First-principles data

HfSn4S4Se6 (space group P3m1), +1% biaxial strain in the (0001) plane; r2SCAN+D3(BJ); strain along the (0001) plane normal: -0.759 %